Pt/Co/Ir(111) at 150 °C; PBE; lowest exchange energy E$_{ex}$ with the second layer: 0.85 eV; CO–metal stretching vibration frequency in the atop geometry: 446 cm^-1; desorption temperature T$_{des}$: 296 K; adsorbed CO coverage: 0.20 ML
PdPtCu [P2/m]; DFT (r2SCAN); crystallographic density D$_{x}$: 14.40 g/cm^3; energy relative to competing phases: 4 meV atom⁻¹; E$_{coh}$ per atom: 4.68 eV atom⁻¹; D(E$_{F}$): 0.78 per eV per atom
HfSe3 [P21/m]; vdW-DF-cx; atomic volume: 23 Å^3/atom
DyPdSi(1 0 1) surface [Pnma]; DFT (r2SCAN); vacuum work function: 3.1 eV
BiCdO$_{2}$Cl [R$\bar{3}$m]; r2SCAN+rVV10; theoretical smallest direct band-gap energy E$_{g}$,dir: 2.57 eV
10^18.92 cm⁻³ Cd-doped GaSb from growth at 400 °C and anion share 0.7; HSE (33% exact exchange) defect energies in mass action (remark: an upper limit); log10 of the compensating charge density in cm⁻³: 12
TlPbPO₄ [Pnma, no. 62]; DFT (r2SCAN); electron effective mass: 0.95 m0
CoBe3Al2 [P4332]; DFT (r2SCAN); formation energy per atom: -0.3 eV atom⁻¹
cotunnite-type calcium hydride [Pnma]; hybrid DFT (HSE06); theoretical VBM–CBM gap: 4.1 eV
scandium oxyfluoride(10$\bar{1}$1) surface [R$\bar{3}$m]; r2SCAN+rVV10; surface energy σ: 0.9 J/m2
Pd$_{3}$Tl [I4/mmm]; DFT (r2SCAN); crystallographic density D$_{x}$: 13.14 g/cm^3; energy relative to competing phases: 19 meV atom⁻¹; E$_{coh}$ per atom: 3.83 eV atom⁻¹; D(E$_{F}$): 0.67 per eV per atom
Y$_{2}$H$_{3}$S [P4/nmm]; r2SCAN+rVV10; atomic volume: 13 Å^3/atom
LaNi$_{2}$Si$_{2}$(1 0 2) surface [I4/mmm], no spin; r2SCAN+rVV10; surface energy σ: 1.6 J/m2
Mg$_{2}$Au(0 1 0) surface [Pnma]; DFT (r2SCAN); vacuum work function: 3.9 eV
Pt4TlAs4P2 [C2/c]; DFT (r2SCAN); total magnetic moment per atom: 0.0 μB per atom
Li$_{3}$LuI$_{6}$ [C2/m], I-site vacancy; the study of a defect (r2SCAN+rVV10, against HSE06's band edges); defect formation energy (DFE) with E$_{F}$ at the center of the band gap, under defect-favoring growth conditions: 0.26 eV
Ba$_{5}$NiCuAu$_{3}$ [Cmc2$_{1}$]; the learned potential PET-OMATPES, at its own relaxed structure and not DFT's; volume after relaxation with a machine learning potential: 32.44 Å^3/atom; E$_{f}$ (MLIP energies, MLIP-relaxed geometries): -0.510 eV atom⁻¹; ΔE$_{MLIP}$ vs. competing phases (all phases MLIP-relaxed): 59 meV atom⁻¹
Si: silicon with 1 C, 2 O and 2 H added, structure f8aeed; DFT (r2SCAN); ΔE vs. initial structure: -8.85 eV
lithium indium oxide [Pna2$_{1}$]; r2SCAN+rVV10; crystallographic density D$_{x}$: 5.09 g/cm^3; energy relative to competing phases: 94 meV atom⁻¹; E$_{coh}$ per atom: 4.39 eV atom⁻¹
niobium diantimonide [C2/m]; DFT (r2SCAN); crystallographic density D$_{x}$: 8.13 g/cm^3; energy relative to competing phases: -99 meV atom⁻¹; E$_{coh}$ per atom: 4.16 eV atom⁻¹; D(E$_{F}$): 0.12 per eV per atom; vs measured: density 8.22 g/cm³ (monoclinic)
K$_{2}$BaO$_{2}$ [P$\bar{4}$m2]; r2SCAN+rVV10; theoretical VBM–CBM gap: 2.4 eV
MgO: MgO with 1 B, 1 C and 1 H added, and 1 O removed, in charge state +2, structure c56a12; PBEsol; ΔE vs. initial structure: -2.12 eV
NaCl-type zirconium monosulfide(1 0 0) surface; DFT (r2SCAN); surface energy σ: 0.2 J/m2
MgSc$_{3}$W$_{6}$N$_{12}$ [P312]; DFT (r2SCAN); formation energy per atom: -1.2 eV atom⁻¹
Ca$_{2}$ZnBi$_{2}$ [Cmc2$_{1}$]; r2SCAN+rVV10; atomic volume: 29 Å^3/atom
SmTmBC2 [I4mm]; DFT (r2SCAN) (remark: 4f moments left out); total magnetic moment per atom: 0.0 μB per atom
ZrIr$_{2}$Si$_{2}$ [I4/mmm]; DFT (PBEsol); total magnetic moment per atom: 0.0 μB per atom
cubic potassium hexafluorosilicate; an estimate of Eu²⁺'s light (r2SCAN+U ΔSCF and a learned potential's force constants, scaled to measurement); estimated photon energy of the 5d–4f luminescence of divalent europium: 3.72 eV
CaNd$_{2}$Pd$_{2}$ [C2/m]; DFT (r2SCAN); atomic volume: 27 Å^3/atom
YZrRe$_{4}$(0001) surface [P$\bar{3}$m1]; DFT (PBE); surface energy σ: 2.1 J/m2
Cs$_{2}$HfO$_{3}$ [Cmcm]; hybrid DFT (HSE06); theoretical smallest direct band-gap energy E$_{g}$,dir: 2.42 eV; crystallographic density D$_{x}$: 5.97 g/cm^3; energy relative to competing phases: 128 meV atom⁻¹
Ta8Nb2Hg4C5 [P-3m1], face: (0 1 6); DFT (r2SCAN); proportion of the equilibrium crystal habit covered by {016} faces: 22 %